Computed values

| Compound | Symmetry | Case | Functional | Remark | Result |
|---|---|---|---|---|---|
| aluminium nitride | - | Mn-for-Al substitution, spin state with total moment 2 μB for defect charge +2 and 3 μB for defect charge +1 | HISS | - | ΔQ in the one-dimensional configuration coordinate diagram (+2/+1) 1.12 amu^½ Å; maximum atomic displacement between charge states +2 and +1 0.15 Å |
| missing Si atom near the SiO2/4H-SiC(11-20) interface | - | 4H-SiC, 0.7 Å in from interface 1, bonding 3 C + 1 O | hybrid DFT (HSE06) | one site in one model; the defect moves or rebonds away from this site; includes a wider rearrangement of the stack; its rebonding leaves an atom further out short of a bond; this method missed its lab check; includes rebonding | ΔQ = (Σ mi ΔR_i²)^½ between charge states +1 and -1 12.6 amu^½ Å |
| beta-Si3N4 | P63/m | P on Si's site next to a vacancy of N, on the N site with 3 Si neighbours at a mean 1.74 Å, net spin 0 μB at charge +2 and 1 μB at charge +1 | DFT (r2SCAN) | one charge is never the lowest (negative U) | ΔQ in the one-dimensional configuration coordinate diagram (+2/+1) 5.85 amu^½ Å; maximum atomic displacement between charge states +2 and +1 0.95 Å |
| gallium mononitride | - | vacancy on the N sublattice next to a P-for-N substitution, total spin moment of 0 μB in the +1 charge state and 1 μB in the 0 charge state, with a metastable structure in the +1 charge state | DD-r²SCAN | - | ΔQ in the one-dimensional configuration coordinate diagram (+1/0) 3.06 amu^½ Å; maximum atomic displacement between charge states +1 and 0 0.20 Å |